Calculated properties

Within r²SCAN+rVV10//rev-vdW-DF2, the reaction Si(CH3)(N(CH3)2)* → SiN(CH3)2* + CH3* on Mo(110) (remark: the same calculation in rev-vdW-DF2 missed its lab check) is found to have an activation barrier from the adsorbed reactant of 0.92 eV.
Within DFT (r2SCAN), an O atom (neighbours Ga at 1.88 Å (which has 5 O), Ga at 2.10 Å (5 O), In at 2.27 Å (6 O), In at 2.36 Å (4 O); 1.99 Å from the defect) at an O vacancy holding one H (charge -1; as H on metal; the missing O was bonded to 1 In, 1 Ga and 2 Zn; nearest metals Ga at 1.5 Å, Zn at 1.9 Å, Zn at 2.6 Å, In at 2.7 Å and Ga at 3.6 Å) in In-Ga-Zn oxide (amorphous, 1:3:2 metal atomic ratio) (remark: such values missed their lab check; a learned potential made the glass; it may ionize in a larger cell; metals trap two of the electrons, and in HSE06 such forms are almost never as stable as charge +1) is found to have a quadrupole coupling C_Q of ¹⁷O of -3.28 MHz and a field-gradient asymmetry η of 0.48.
Within CCSD(T)//ωB97X-D3(BJ), gas-phase GeH2(NH2) fragmentation yielding GeH2 and NH2 (remark: not checked against measurements) is found to have a bond dissociation energy at 0 K of 2.53 eV.
La2RhSi3 in P6/mmm, hexagonal (structure optimized with r2SCAN) was studied in LAK, where its mean Fermi velocity equals 4.40 ×10⁵ m/s.
A Zn atom (bonded to 4 O at 1.88 to 2.06 Å) in amorphous In-Ga-Zn oxide (In:Ga:Zn = 2:2:1) (defect-free, quenched sample 7) was studied in DFT (r2SCAN) (remark: such values missed their lab check; a learned potential made the glass), where its quadrupole coupling C_Q of ⁶⁷Zn equals 23.6 MHz and its field-gradient asymmetry η equals 0.84.
Within r²SCAN molecular dynamics, one impact of a neutral 48 eV Ar atom on (0001)-oriented graphite (θi = 0° from the normal, aim point 0.1 Å off the center of the widest top-layer gap, impact parameter b = 1.32 Å (top C) and 1.36 Å (top C), T_slab = 0 K, depth = 0 at the topmost host atom, positive downward) (remark: one trajectory, not a mean) is found to have a depth of the projectile (at 0.9 fs) of -3.17 Å, a depth of the projectile (at 5.1 fs) of -2.52 Å, a depth of the projectile (at 9.5 fs) of -1.87 Å, a depth of the projectile (at 14.2 fs) of -1.23 Å, a depth of the projectile (at 16.4 fs) of -0.98 Å and a depth of the projectile (at 22.6 fs) of -0.50 Å.
Sc on Ti's site in anatase TiO2 in I41/amd was studied in DD-RSH-CAM, where its distance from the Sc atom to its nearest neighbour, O (charge +3) equals 1.93 Å, its displacement of the Sc atom from the lattice site (charge +3) equals 0.18 Å, its distance from the Sc atom to its nearest neighbour, O (charge +2) equals 1.93 Å, its displacement of the Sc atom from the lattice site (charge +2) equals 0.30 Å, its distance from the Sc atom to its nearest neighbour, O (charge 0) equals 2.03 Å and its displacement of the Sc atom from the lattice site (charge 0) equals 0.01 Å.
Within PBE0-D3(BJ), gaseous Ti(NHMe)(OMe)3 is found to have a dipole moment of 0.55 D, a HOMO energy of -6.52 eV, a calculated HOMO-LUMO gap of 5.90 eV, a zero-point energy of 468.0 kJ/mol, a standard entropy at 298 K of 535 J/(mol K) and a harmonic wavenumber of the strongest infrared band of 1199 cm-1.
An O atom (bonded to 2 In and 1 Ga; 2.56 Å from the defect) at an O vacancy holding two H (charge +2; as one H on metal and a hydroxyl; the missing O was bonded to 1 In and 2 Ga; nearest metals Ga at 2.0 Å, In at 2.0 Å, Ga at 2.5 Å, Zn at 3.5 Å and Ga at 3.5 Å) in In-Ga-Zn oxide (amorphous, 2:3:1 metal atomic ratio) was studied in DFT (r2SCAN) (remark: such values missed their lab check; a learned potential made the glass), where its quadrupole coupling C_Q of ¹⁷O equals 4.62 MHz and its field-gradient asymmetry η equals 0.42.
Within r²SCAN ΔSCF, an In atom (neighbours O at 2.08, 2.17, 2.23 and 2.24 Å; H at 1.87 Å; nearest metal Zn at 3.32 Å; 1.87 Å from the defect) at an O vacancy holding one H (charge +1; as H on metal; the missing O was bonded to 2 In and 1 Ga; nearest metals In at 2.1 Å, In at 2.4 Å, Zn at 2.6 Å, Ga at 2.7 Å and Zn at 3.1 Å) in amorphous In-Ga-Zn oxide (In:Ga:Zn = 2:1:1) (remark: not checked against measurements; a learned potential made the glass; without the cell's charged background, about 0.2 eV higher per unit of positive charge) is found to have a core-level In 3d binding-energy shift (relative to its element's mean in the defect-free film) of 0.35 eV.
the gas-phase dissociative electron attachment e⁻ + Co(NH2)(chd) → Co(chd)⁻ + NH2 (chd: 1,3-cyclohexadiene) was studied in ωB97M-V//ωB97X-D3(BJ) (remark: not checked against measurements; a ground state's spin is unsure), where its thermochemical threshold energy at 0 K equals 3.12 eV.
Within rev-vdW-DF2//r²SCAN+rVV10, the reaction Hf* + 4 Cl* + 2 CH3SH(g) → Hf vacancy + HfCl2(SCH3)2(g) + 2 HCl(g) at a top Hf atom (originally bonded to 4 O and 3 Cl) on Cl-terminated (-111) surface of monoclinic HfO2 with 9.2 Cl atoms per nm² (periodic surface cell, 1.31 nm² in area) (remark: r2SCAN+rVV10 missed its lab check on which materials etch; includes the strain of a crowded layer; may include a rearrangement of the surface) is found to have an overall reaction energy per atom removed of 2.10 eV.